compound  space group  functional  surface energy of the lowest termination of the easiest face [J/m²]
orthorhombic BeHf6N4  #63  DFT (r2SCAN)  2.33